{"compound": "rhombohedral Y8Si3Te3Se", "space_group": "R-3m", "system": "V_Si^{0} defect, 30 atoms per supercell", "method": "r2SCAN", "mean outward displacement of first-shell atoms from the defect site [Å]": 0.027, "maximum host-atom displacement [Å]": 0.052}
{"compound": "tetragonal ordered In0.4Al0.6As0.8Sb0.2", "space_group": "I-4m2", "system": "Al_As^{0} defect (site 1 of 2), 30 atoms per supercell", "method": "r2SCAN", "mean outward displacement of first-shell atoms from the defect site [Å]": 0.042, "maximum host-atom displacement [Å]": 0.143}